DFT results

Sc2Mo2BC2 (P1) by rVV10 -> density of states within about 0.4 eV of the Fermi level 0.488 states/eV per atom
ReNi5Al (P4/mmm) by WC -> density of states within about 0.4 eV of the Fermi level 0.885 states/eV per atom